Calculated properties

Au5Lu [F-43m]; DFT (r2SCAN); ν (Hill average): 0.413; vL (polycrystal): 3.188 km s⁻¹; transverse sound velocity vt of the polycrystalline aggregate: 1.227 km s⁻¹; elastic-constant Debye temperature TD: 154.9 K
SnCdNaK [F-43m]; DFT (PBEsol); ν (Hill average): 0.264
SrAlF6 [Fm-3m]; DFT (PBEsol); ν (Hill average): 0.357
Co5NiAl2 [I4/mmm]; hybrid DFT (HSE06); ν (Hill average): 0.372; vL (polycrystal): 5.452 km s⁻¹; transverse sound velocity vt of the polycrystalline aggregate: 2.458 km s⁻¹; elastic-constant Debye temperature TD: 362.1 K
VWRhPt [Pmmm]; DFT (PBEsol); ν (Hill average): 0.266; vL (polycrystal): 5.745 km s⁻¹; transverse sound velocity vt of the polycrystalline aggregate: 3.245 km s⁻¹; elastic-constant Debye temperature TD: 445.0 K
Cd2Mg3Sr [P6/mmm]; DFT (PBEsol); ν (Hill average): 0.278; vL (polycrystal): 3.883 km s⁻¹; transverse sound velocity vt of the polycrystalline aggregate: 2.155 km s⁻¹; elastic-constant Debye temperature TD: 242.9 K
NiAgCu2 [P2/m]; DFT (PBEsol); ν (Hill average): 0.347; vL (polycrystal): 4.958 km s⁻¹; transverse sound velocity vt of the polycrystalline aggregate: 2.399 km s⁻¹; elastic-constant Debye temperature TD: 346.3 K
Pt7Co [Fm-3m]; DFT (PBEsol); ν (Hill average): 0.354; vL (polycrystal): 4.423 km s⁻¹; transverse sound velocity vt of the polycrystalline aggregate: 2.102 km s⁻¹; elastic-constant Debye temperature TD: 288.1 K